Computed values

rhombohedral USrO4(11-20) surface, 3.9 Å film by r2SCAN -> VBM depth below vacuum 5.12 eV
CdCN2 [R-3m], (11-20) surface, 12.3 Å film by HSE06 -> VBM depth below vacuum 5.56 eV
CaSb2F12, neutral vacancy on the F sublattice (site 1 of 6) in a sheet, 30-atom cell by r2SCAN (remark: doubtful) -> VBM depth below vacuum 8.32 eV
ZnInAsSe [R3m], (11-20) surface, 8.3 Å film by r2SCAN+SOC -> VBM depth below vacuum 5.52 eV
TlInTiF6 [Cm], (010) surface, 9.1 Å film by PBEsol -> VBM depth below vacuum 6.70 eV
rhombohedral Cd3Mg2Te5(11-20) surface [R3m], 6.9 Å film by HSE06 -> VBM depth below vacuum 5.94 eV
orthorhombic CdMg2S2Se(010) surface [Cmc21], 3.6 Å film by HSE06 -> VBM depth below vacuum 6.78 eV
orthorhombic BiCuCa(010) surface [Pnma], 6.9 Å film by HISS -> VBM depth below vacuum 4.10 eV
orthorhombic Al2InNP2(100) surface [Imm2], 9.4 Å film by vdW-DF2 -> VBM depth below vacuum 5.59 eV
monoclinic Pb5S2I6 [C2/m], ultrathin sheet, 2 layers by HSE06 -> VBM depth below vacuum 6.30 eV
triclinic ScSe2 [P-1], ultrathin sheet, 1 layer by r2SCAN -> VBM depth below vacuum 6.36 eV
ScI3, Ti-on-Sc substitution in a sheet, 1 in 8 by r2SCAN+D3(BJ)-ATM -> VBM depth below vacuum 5.53 eV
In2ZnS4, ultrathin sheet by r2SCAN (remark: doubtful) -> VBM depth below vacuum 4.16 eV
monoclinic Li3Cs2At5(010) surface [C2/m], 7.2 Å film by PBEsol -> VBM depth below vacuum 5.08 eV
YCuO3 [Pnma], (100) surface, 6.2 Å film by PBEsol -> VBM depth below vacuum 5.96 eV
trigonal Ac2S2Te(11-20) surface [P-3m1], 7.3 Å film by TASK -> VBM depth below vacuum 3.95 eV
K2HgGeSe4 [I-42m], (100) surface, 11.9 Å film by BLYP -> VBM depth below vacuum 4.96 eV
trigonal ScRbGeBr6(11-20) surface [P312], 14.0 Å film by sX-LDA -> VBM depth below vacuum 7.13 eV
tetragonal SnBe2SiP4(100) surface [I-4], 5.2 Å film by HISS -> VBM depth below vacuum 5.35 eV
MgAg2SiS4 [I-42m], (100) surface, 5.5 Å film by PBEsol -> VBM depth below vacuum 5.74 eV
orthorhombic Hg2Cd2MgTe5(010) surface [Imm2], 4.6 Å film by r2SCAN -> VBM depth below vacuum 5.51 eV
Nb2Sn3S10 [C2/m], sheet, 2 layers by HISS -> VBM depth below vacuum 6.13 eV
rhombohedral ScYCS(11-20) surface [R3m], 3.6 Å film by HSE06 -> VBM depth below vacuum 3.94 eV
monoclinic GdS2(001) surface [P21/c], 3.9 Å film by HISS -> VBM depth below vacuum 7.16 eV